Simulation summary

With HSE06 hybrid DFT, we obtain for C on Si's site next to Ge on Si's site in β-Si3N4 in P63/m (in its lowest form at each charge) (remark: the supercell may bias an open shell's anisotropy; not checked against measurements) a formation energy relative to the unstrained crystal at +1.5% hydrostatic volume strain, charge -1, Fermi energy at the valence band edge of -4 meV, a formation enthalpy change of the defect in charge state -1 with -2% equibiaxial strain in the (001) plane, Fermi energy at the valence-band edge of -331 meV, a strain-induced shift in formation energy for the lowest-energy defect orientation, uniaxial stress along [100], -1% strain, q = -1, E<sub>F</sub> = E<sub>VBM</sub> of -81 meV and a strain-induced shift in formation energy for the lowest-energy defect orientation, uniaxial stress along [100], +1% strain, q = -1, E<sub>F</sub> = E<sub>VBM</sub> of 15 meV.